DFT results

ScTi4Ir5 (P4/mmm), (110) surface plane, 8.3 Å thin film
functional: DFT (LDA)
work function Φ: 4.0 eV

ZrB2, (10-11) film, about 13 Å thick, with Ta for the outermost Zr
functional: v2-sregTM
work function Φ: 4.6 eV

Ta3Mo (Immm), (010) surface plane, 6.9 Å thin film
functional: DFT-HSE06
work function Φ: 4.9 eV

TaPd2 (Immm), (100) surface plane, 5.7 Å thin film
functional: mBEEF
work function Φ: 4.4 eV

CoTi2Ge2 (P4/mbm), (100) surface, 9.1 Å film
functional: DFT-r2SCAN
work function Φ: 4.0 eV

La3Ni3Ge2 (Cmcm), (110) surface plane, 7.8 Å thin film
functional: DFT-r2SCAN
work function Φ: 2.9 eV

BaGa3Al, (100) film, about 11 Å thick, with In for the outermost Al
functional: HISS
work function Φ: 3.7 eV

Pd2In (Pnma), (001) surface plane, 4.1 Å thin film
functional: DFT-HSE06
work function Φ: 4.4 eV

LaYSeS (R3m), (11-20) surface plane, 16.1 Å thin film
functional: DFT (LDA)
work function Φ: 2.9 eV

CaSc4Pd5, (110) surface slab, around 9 Å in thickness, indices relative to the ordered structure's axes, outermost Ca exchanged for La
functional: DFT-r2SCAN
work function Φ: 3.3 eV

Mg3Y3Zn2Al, (10-10) surface slab, around 13 Å in thickness, indices relative to the ordered structure's axes
functional: DFT-HSE06
remark: doubtful: the cells may differ in a second way, such as a distortion that only some of them made, so their differences needn't come from the stated change
work function Φ: 3.1 eV

Mg5Ga4Al4 (I4/m), (110) surface plane, 7.7 Å thin film
functional: DFT-r2SCAN
work function Φ: 3.8 eV

FeCoPt (I4mm), (100) surface, 4.0 Å film
functional: DFT-r2SCAN
work function Φ: 4.5 eV

ScPtAl (Pnma), (001) surface plane, 3.8 Å thin film
functional: DFT-HSE06
work function Φ: 3.1 eV

Sr2PtIn6 (P-3m1), (10-10) surface plane, 5.7 Å thin film
functional: DFT-HSE06
work function Φ: 2.8 eV

Mo3InS3 (P63/m), (0001) surface plane, 4.4 Å thin film
functional: DFT-PBEsol
remark: doubtful
work function Φ: 4.6 eV

Fe2Pt, (001) film, about 11 Å thick
functional: DFT (LDA)
work function Φ: 5.0 eV

RuAs3 (P-1), (001) surface plane, 19.3 Å thin film
functional: DFT-HSE06
remark: doubtful
work function Φ: 4.9 eV

Zr2TiSi2 (P4/mbm), (100) surface plane, 6.8 Å thin film
functional: DFT-PBEsol
work function Φ: 3.6 eV

ZrSb (Cmcm), (010) surface, 10.4 Å film
functional: HISS
work function Φ: 4.7 eV

La3Bi2Te (Immm), (001) surface plane, 13.8 Å thin film
functional: DFT (LDA)
work function Φ: 3.7 eV

U2N3 (uranium sesquinitride) (P-3m1), (10-11) surface plane, 8.3 Å thin film
functional: DFT-PBEsol
work function Φ: 2.2 eV

Ru2Pt2NiAl5 (P4/mmm), (110) surface plane, 8.6 Å thin film
functional: DFT-PBEsol
work function Φ: 4.9 eV

HfTiPdCu (P4mm), (110) surface plane, 6.8 Å thin film
functional: DFT-PBEsol
work function Φ: 4.3 eV

Y2Ni2Sn (P4/mbm), (100) surface plane, 3.6 Å thin film
functional: DFT-r2SCAN
work function Φ: 2.9 eV

Nb3Au (P4/mmm), (110) surface plane, 7.1 Å thin film
functional: r²SCAN+SOC
work function Φ: 4.4 eV

Hf2IrSi2 (P4/mbm), (100) surface, 6.2 Å film
functional: r²SCAN+SOC
work function Φ: 4.1 eV

ScCo2BSi (I4mm), (100) surface plane, 5.4 Å thin film
functional: DFT-r2SCAN
work function Φ: 4.4 eV

UCuGe (P-6m2), (11-20) surface plane, 8.2 Å thin film
functional: DFT-PBEsol
work function Φ: 3.9 eV

Ca3Zn (Pnma), (100) surface plane, 11.8 Å thin film
functional: DFT-r2SCAN
work function Φ: 2.8 eV

Mg3IrGa3Ge2 (P-62m), (10-10) surface plane, 5.9 Å thin film
functional: DFT-r2SCAN
work function Φ: 4.3 eV

TiCoP (Pnma), (010) surface plane, 3.5 Å thin film
functional: DFT (LDA)
work function Φ: 4.5 eV